Simulation summary

Crystal & Symmetry & System & Theory & Remark & Result \\
\hline
amorphous Si3N4 surface with 4.3 NH2 nm⁻² and 4.3 NH nm⁻² & - & reaction SiMe2Cl2 → SiC2H6Cl* + Cl* (SiMe2Cl2 = dichlorodimethylsilane), cell footprint 1.16 nm² & HSE06-D3(BJ)//r2SCAN+rVV10 & r2SCAN+rVV10 missed its lab check on barriers; its edge-sharing tetrahedra may be unusually reactive; one patch of a glass that a learned potential made; the slab has a lower form & activation barrier (from the adsorbed state) 0.88 eV; transition-state energy (relative to the separated reactants) 0.10 eV \\
bare Pt(111) & - & reaction Ru(tmm)(CO)3 → C7H5O3Ru* + H* (by C-H scission; Ru(tmm)(CO)3 = tricarbonyl(trimethylenemethane)ruthenium) at a full inhibitor layer of ethanol (bound by EtOH → C2H5O* + ½ H2; 4.2 per nm²), 1.67 nm² cell & r2SCAN+rVV10 & not checked against measurements; the reference layer relaxed to a lower form & transition-state energy (relative to the separated reactants) 1.31 eV; activation barrier (from the adsorbed state) 1.83 eV; shift of the transition-state energy by the inhibitor (inhibited less uninhibited surface, each at its best site) 4.34 eV; reaction energy (from the separated reactants to the adsorbed products) 0.73 eV \\
α-quartz SiO2 & P3221 & B on Si's site next to N on O's site, charge -1, spin 1/2, about C1 symmetry, nucleus: N with 1 B at 1.53 Å and 1 Si at 1.69 Å, part of the defect and with the most spin & PBEsol on HSE06 geometries & - & isotropic ¹⁴N hyperfine coupling a 19.1 MHz; axial ¹⁴N hyperfine coupling b (A∥ = a + 2b) 37.1 MHz; quadrupole coupling eQVzz/h of ¹⁴N 5.37 MHz; net spin on the atom (in its Voronoi cell) 0.816 electrons \\
[Cu(C7H4O3)(H2O)4]⁰(aq) & - & octahedral, doublet, ligand bound by 1 carboxyl O and 1 phenolic O; ligand, in any protonation state: salicylate & ωB97M-V/SMD//B3LYP-D4 with no outer waters & - & Wiberg bond order from Cu to the ligand's phenolic O 0.29; Wiberg bond order from Cu to the ligand's carboxyl O 0.25; lowest Wiberg bond order from Cu to water 0.05; highest Wiberg bond order from Cu to water 0.14 \\
transition state of the gas-phase protolysis Rh(acac)(cod) + HI → Rh(cod)I + Hacac & - & singlet path; Hacac: acetylacetone (enol), acac: acetylacetonate, cod: 1,5-cyclooctadiene & ωB97X-D3(BJ) & - & Rh-O distance (breaking bond) 2.09 Å; Rh-O Mayer bond order (breaking bond) 0.54; H-I distance (breaking bond) 1.98 Å; H-I Mayer bond order (breaking bond) 0.51; Rh-I distance (forming bond) 3.63 Å; Rh-I Mayer bond order (forming bond) 0.14 \\
pair of neutral Fe and Os atoms in vacuum & - & lowest-lying electronic state obtained & scalar-relativistic r2SCAN & - & highest occupied orbital energy (0.3 Å apart) -5.33 eV; highest occupied orbital energy (0.35 Å apart) -6.29 eV; highest occupied orbital energy (0.4 Å apart) -4.99 eV; highest occupied orbital energy (0.45 Å apart) -4.41 eV; highest occupied orbital energy (0.5 Å apart) -4.24 eV; highest occupied orbital energy (0.6 Å apart) -3.91 eV \\
fluorinated wurtzite ZnO(10-10) with 11.9 F/nm² & - & ligand transfer F* + Al(CH3)3 → CH3* + AlF(CH3)2, which hands CH3 to a top Zn atom (originally bonded to 4 F and 1 O; already with 1 CH3 in place of as many F; already 4.5 Å from its original site), simulation cell with a 1.34 nm² cross-section parallel to the surface & RPBE//r2SCAN+rVV10 & r2SCAN+rVV10 missed its lab check on barriers; a higher saddle may lie on the way; a lower path may exist; the barrier may be largely the molecule's release from another site; the surface is metastable, as it has a lower form & activation barrier (from the adsorbed state) 1.01 eV; transition-state energy (relative to the separated reactants) 0.06 eV; reverse barrier (from an intermediate) 0.41 eV; overall barrier (largest rise from any state to a later one, desorption included) 1.01 eV \\
a-InGaZnO (In:Ga:Zn = 2:1:2) & - & Zn atom (bonded to 5 O; 3.98 Å from the defect) at an O vacancy (charge 0; the missing O was bonded to 2 In, 1 Ga and 1 Zn; nearest metals Zn at 1.5 Å, In at 1.9 Å, Ga at 2.5 Å, In at 2.6 Å and Zn at 3.1 Å) & r²SCAN & not checked against measurements; a learned potential made the glass; with the core hole its sign may differ & initial-state Zn 1s binding-energy shift (relative to its element's mean in the defect-free film) -0.15 eV; initial-state Zn 1s binding-energy shift (relative to the same atom without the defect) -0.04 eV \\
a-InGaZnO (In:Ga:Zn = 1:3:2) & - & Ga atom (neighbours O at 1.83, 1.88, 1.95 and 2.07 Å; nearest metal Ga at 2.99 Å; 1.67 Å from the defect) at an O vacancy (charge +1; the missing O was bonded to 3 Ga; nearest metals Ga at 1.7 Å, Ga at 1.7 Å, Zn at 3.1 Å, Ga at 3.3 Å and Zn at 3.3 Å) & LAK on r2SCAN geometries & not checked against measurements; a learned potential made the glass; the isotropic part lacks core polarization; this form is never the stable one in HSE06 & isotropic ⁶⁹Ga hyperfine coupling 259 MHz; principal ⁶⁹Ga hyperfine value (smallest in size) 232 MHz; principal ⁶⁹Ga hyperfine value (middle in size) 233 MHz; principal ⁶⁹Ga hyperfine value (largest in size) 312 MHz \\
elementary step CH3N* → CH3* + N* on the Si-terminated (011) surface of MnP-type RhSi (axes b < a < c) & - & - & harmonic transition-state theory on RPBE//rev-vdW-DF2 & - & log10 of the forward rate constant in s⁻¹ (200 °C) -10.9; log10 of the forward rate constant in s⁻¹ (300 °C) -6.7; log10 of the forward rate constant in s⁻¹ (400 °C) -3.8; log10 of the backward rate constant in s⁻¹ (300 °C, per site at unit coverages) -8.8 \\
aluminum substituting for nickel at the Σ5 (210)[001] symmetric tilt grain boundary in fluorite NiSi2 & - & segregation site: most open Ni, boundary area per solute atom = 1.30 nm² & r²SCAN & not checked against measurements & segregation energy from a substitutional site in bulk NiSi2 (negative if bound) -1.36 eV \\
the aqueous cleavage of the Si-N bond of Si(NH2)2(OH)-NHSiH3 (a cluster model of silicon nitride) by acetic acid & - & 3 further explicit waters, etchant at 1 mol/L, associative path & ωB97M-V/SMD//B3LYP-D4 & this method missed its lab check; the change with temperature is unreliable; probably overstates the barrier, as another protonated group would leave first; ωB97M-V's Si-N barriers are far below those from measured etch rates & Gibbs energy barrier at 80 °C (largest rise from the reactants or any minimum reached first) 59.4 kJ/mol; log10 of the Eyring rate per bond in s⁻¹ (80 °C, 1 mol/L of etchant) 4.1 \\
otherwise hydrogen-terminated Si(001) 2x1 surface & - & reaction SiH2(g) → SiH2* (addition to dangling bonds; the Si atom bridges the two sites) at the two atoms of one dimer (bare Ge and bare Ge), cell cross-section 2.36 nm² parallel to the surface & r2SCAN+rVV10 & this method missed its lab check on barriers; no saddle was found & activation barrier (from the start of the path) 0.00 eV \\
diamond cubic Si & Fd-3m & Cl on Si's site, in its lowest form at each charge & DD-r2SCAN & the spin is unsure & transition level above valence band (+1/0) 0.65 eV; pressure coefficient of the transition level's height above the valence band (+1/0) 9 meV/GPa; pressure coefficient of the transition level's depth below the conduction band (+1/0) -26 meV/GPa \\
gas-phase dissociative ionization e⁻ + Sn(NEtMe)2 → Sn(NEtMe)⁺ + NEtMe + 2 e⁻ & - & - & PBE0-D3(BJ)//ωB97X-D3(BJ) & not checked against measurements & thermochemical threshold energy at 0 K 8.53 eV \\
W(CO)6/a-Al2O3 with 7.2 surface OH groups per nm² & - & intact molecule, surface coverage 0.90 nm^-2 & ωB97M-V//r2SCAN+rVV10 & not checked against measurements; one small patch, and a learned potential made the glass; the surface is metastable, as it has a lower form; a bond of the surface opens & adsorption energy (negative if bound) -0.86 eV \\
Ge-doped orthorhombic Pbcn HfO2 with 37.5% of cation sites doped & - & zero pressure, one Hf20Ge12O64 SQS & r2SCAN+rVV10 & - & effective coordination number of Ge 5.5; mean bond length of Ge 1.902 Å; effective coordination number of Hf 5.8; mean bond length of Hf 2.076 Å; effective coordination number of O 2.7; mean bond length of O 1.993 Å \\
interstitial Mo atom in organosilicate glass (SiCOH) with CH3:Si = 1:1 & - & average of the lowest-energy sites of the cells & DD-PBE0 on r2SCAN geometries & not checked against measurements; the glass is a bond-switching model & transition level above valence band (+2/+1) 4.15 eV; transition level above valence band (+1/0) 5.32 eV \\
cyclo-[CH2CH2CH2CHCHCH] on Al-terminated Al3Ti(110) & - & - & r2SCAN+rVV10//rev-vdW-DF2 & the same calculation in rev-vdW-DF2 missed its lab check & formation energy (against CH4(g) and H2(g)) 5.69 eV \\
single Fe atom on S-deficient freestanding monolayer 1T-PtS2, with a closest pair of S atoms removed from the top and bottom surfaces & - & - & RPBE on r2SCAN+rVV10 geometries & not checked against measurements; the empty opening is metastable; leaving the opening costs more & barrier to pass through the sheet from where it lands 0.69 eV \\
a-InGaZnO4 obtained at a quenching rate of 270 K ps⁻¹ & - & Zn atom (bonded to 3 O; to 4 O without the defect; 1.74 Å from the defect) at an O vacancy (charge 0; the missing O was bonded to 2 In and 1 Zn; nearest metals Zn at 1.7 Å, In at 1.8 Å, In at 2.3 Å, Ga at 3.2 Å and Ga at 3.2 Å) & HSE06 on r2SCAN geometries & such values missed their lab check; a learned potential made the glass & quadrupole coupling C_Q of ⁶⁷Zn 12.9 MHz \\
gaseous Te(OEt)2 & - & - & PBE0-D3(BJ) & - & Te-O distance (centre to ligand) 1.944 Å; intrinsic atomic orbital charge on the central Te 0.83 e; Bader charge on the central Te 1.12 e \\
tetragonal (P42/nmc) ZrO2 with Al on 3.12% of the cation sites, Ga on 3.12% of the cation sites and compensating vacancies on 1.56% of the O sites & - & stress-free, one quasi-random Zr30AlGaO63 cell & r2SCAN+rVV10 & - & effective coordination number of O 3.2; mean bond length of O 2.122 Å \\
AlHfNi & P-62m, #189 & crystal structure from r2SCAN & PBEsol & - & product ρλ of resistivity and mean free path (constant mean free path, along a) 97.3 ×10⁻¹⁶ Ω m²; product ρλ of resistivity and mean free path (constant mean free path, along c) 8.94 ×10⁻¹⁶ Ω m²; product ρλ of resistivity and mean free path (constant mean free path, from the conductivity's mean over directions) 22.7 ×10⁻¹⁶ Ω m² \\